[r2SCAN+rVV10] monoclinic Sc6BiSb2Te3 (space group C2/m): n(Te 5p) per atom summed over filled states = 4.7, band center ε_5p − EF of occupied Te states = -4.41 eV
[r²SCAN] monoclinic LaZn11Al (space group C2/m): n(La 5d) per atom summed over filled states = 3.4, band center ε_5d − EF of occupied La states = -2.36 eV, n(La 4f) per atom summed over filled states = 0.2, band center ε_4f − EF of occupied La states = -1.84 eV, n(Zn 3d) per atom summed over filled states = 10, band center ε_3d − EF of occupied Zn states = -7.86 eV